With HSE06, we obtain for V_La^× (site 1 of 2) in Pt2La3Si4 in C2/m, no. 12 (27 atoms per supercell) a density of states within about 0.4 eV of the Fermi energy of 0.441 states/eV per atom.
With HSE12s, we obtain for Sn8Cu2Au3Pd in Pm, no. 6 a density of states within about 0.4 eV of the Fermi energy of 0.323 states/eV per atom.
With BLYP+U, we obtain for VY6O12 in R-3, no. 148 a density of states within about 0.4 eV of the Fermi energy of 0.604 states/eV per atom.
With PBEsol, we obtain for a neutral As-on-Te antisite (site 2 of 2) in Sc6GeAs2Te3 in P-1 (36-atom cell) a density of states within about 0.4 eV of the Fermi energy of 0.350 states/eV per atom.
Calculations on Hf8C3N4 in C2/m, no. 12 with PBEsol yield a density of states within about 0.4 eV of the Fermi energy of 0.238 states/eV per atom.
Calculations on a neutral Ni vacancy in CaNi2Ga in P63/mmc (32-atom cell) with HSE06 yield a density of states within about 0.4 eV of the Fermi energy of 0.422 states/eV per atom.
With HSE06, we obtain for Ge_Pt^× in PtIrGe in F-43m, no. 216 (24 atoms per supercell) a density of states within about 0.4 eV of the Fermi energy of 0.211 states/eV per atom.
With PBEsol, we obtain for Sc_Ge^× in Sc4GeS2 in P21/m, no. 11 (28 atoms per supercell) a density of states within about 0.4 eV of the Fermi energy of 0.659 states/eV per atom.